DFT results

compound & system & functional & remark & result \\
\hline
bare Ru(0001) surface & reaction Ru(tmm)(CO)3 → C7H5O3Ru* + H* (by C-H scission; Ru(tmm)(CO)3 = tricarbonyl(trimethylenemethane)ruthenium) at a full inhibitor layer of butanal (bound by butanal → C4H7O* + ½ H2; 3.8 per nm²), less one molecule per cell,, lateral cell area 1.57 nm², under 10 Pa of gas & transition-state theory on r2SCAN+rVV10 & not checked against measurements; an unconfirmed saddle; the inhibitors move aside, over an unknown barrier; with estimated vibrations & log10(A / s⁻¹) for the reaction from the adsorbed state at 250 °C 12.5; log10 k$_{fwd}$ (k$_{fwd}$ in s⁻¹, adsorbed reactant) at 250 °C 10.1 \\
bare Cu(111) surface & reaction [C2H2N3]* + HfCl4 → Cl* + [C2H2N3]HfCl3* at a full inhibitor layer of 1,2,4-triazole (bound by triazole → C2H2N3* + ½ H2; 5.4 per nm²), lateral cell area 1.48 nm², under 10 Pa of gas & transition-state theory on r2SCAN+rVV10 & not checked against measurements; from a constrained structure, not a true saddle; the top may be a constrained point on the way into the layer; with estimated vibrations & log10(A / s⁻¹) for the reaction from the adsorbed state at 250 °C 13.1; log10 k$_{fwd}$ (k$_{fwd}$ in s⁻¹, adsorbed reactant) at 250 °C 1.3 \\
amorphous SiO2 with 4.1 OH per nm² & reaction [C2H2N3]* + Hf(NMe2)4 → NMe2* + [C2H2N3]Hf(NMe2)3 (Hf(NMe2)4 = tetrakis(dimethylamido)hafnium) at a full inhibitor layer of 1,2,4-triazole (bound by triazole + OH* → C2H2N3* + H2O; 3.4 per nm²), less one molecule per cell,, 1.45 nm² cell, gas at 10 Pa & transition-state theory on r2SCAN+rVV10 & not checked against measurements; one patch of a glass that a learned potential made; the slab has a lower form; with estimated vibrations & log10(A / s⁻¹) for the reaction from the adsorbed state at 250 °C 13.1; log10 k$_{fwd}$ (k$_{fwd}$ in s⁻¹, adsorbed reactant) at 250 °C 8.7 \\
bare W(110) surface & reaction Hf(NMe2)4 → Hf(NMe2)3* + NMe2* (Hf(NMe2)4 = tetrakis(dimethylamido)hafnium) at a full inhibitor layer of 2,2,6,6-tetramethyl-3,5-heptanedione (enol) (bound by Hthd → C11H19O2* + ½ H2; 1.3 per nm²), lateral cell area 1.48 nm², under 10 Pa of gas & transition-state theory on r2SCAN+rVV10 & not checked against measurements; with estimated vibrations & log10(A / s⁻¹) for the reaction from the adsorbed state at 250 °C 8.2; log10 k$_{fwd}$ (k$_{fwd}$ in s⁻¹, adsorbed reactant) at 250 °C -7.6 \\
amorphous Si$_{3}$N$_{4}$, surface groups: 4.3 NH$_{2}$/nm² + 4.3 NH/nm² & reaction N-[C2H6ClSi]* + MoO2Cl2 → N-MoOCl2(O[C2H6ClSi])* at a full inhibitor layer of dichlorodimethylsilane (bound by SiMe2Cl2 + H* → SiC2H6Cl* + HCl; 2.6 per nm²), lateral cell area 1.16 nm², under 10 Pa of gas & transition-state theory on r2SCAN+rVV10 & not checked against measurements; an unconfirmed saddle; its edge-sharing tetrahedra may be unusually reactive; one patch of a glass that a learned potential made; the slab has a lower form; with estimated vibrations & log10(A / s⁻¹) for the reaction from the adsorbed state at 400 °C 13.2; log10 k$_{fwd}$ (k$_{fwd}$ in s⁻¹, adsorbed reactant) at 400 °C -4.1 \\